Calculated properties

DFT-r2SCAN gives LuSr2PO6 [Fm-3m] (starting from the Fm-3m structure) a lowest optical phonon at the zone centre (negative if imaginary) of 81.31 cm⁻¹, a mean electronic relative permittivity of 3.817, a long-wavelength refractive index (mean over directions) of 1.954 and a birefringence (extraordinary less ordinary index) of 0.000.

DFT-HSE06 gives Al2AgO3I [Cm] a volume of 16.3 Å³/atom.

PET-OMat-S (machine-learned potential) predicts that MnCrCaP2 [I-4m2] ((100) plane strained biaxially by +1.5%) (remark: without LO-TO splitting) has a top optical phonon of 390 cm-1.

SCAN0 gives CsRbHOF [Cm] a computed smallest direct gap of 6.091 eV.

DFT-r2SCAN gives TlAlGa4Ni6 [I4/mmm] a density of states within about 0.4 eV of the Fermi level of 0.419 states/eV per atom.

CHGNet 0.3.0 (machine-learned potential) predicts that L12 AlPt3 ((110) plane strained biaxially by +1.6%) has an energy relative to the unstrained cell of 4.024 meV/atom and a mean in-plane stress, positive in tension of 2.907 GPa.

LDA (VWN) gives ZnCu6Au [P4/mmm] (cell parameters taken from NiCu6Zn) a density of states within about 0.2 eV of the Fermi level of 0.251 states/eV per atom.

r²SCAN+D3(BJ)-ATM predicts that MgAg2SnS4 [P-42m] has a computed band gap of 0.96 eV.

r²SCAN+rVV10 predicts that PbMgSSe [P-6m2] has an energy of formation of -1.06 eV/atom.

DFT-PBEsol predicts that MgZnO2 [P4/nmm] (+3% uniaxial strain along [100]) (remark: without LO-TO splitting) has a top optical phonon of 574 cm-1.

DFT-r2SCAN gives ordered In0.2Al0.8Sb0.2As0.8 [R3m] (+1% biaxial (11-20) strain at constant perpendicular cell length) a lowest optical phonon at the zone centre (negative if imaginary) of 40.26 cm⁻¹.

DFT-HSE06 gives ScYSbAsO8 [I-4m2] a density of 4.878 g/cm³, a mean distance to the nearest neighbour of 1.842 Å, a lattice constant a of 6.945 Å, a lattice constant c of 6.472 Å, a mean distance from As to its 4 nearest neighbours of 1.680 Å and a mean distance from Sb to its 4 nearest neighbours of 1.862 Å.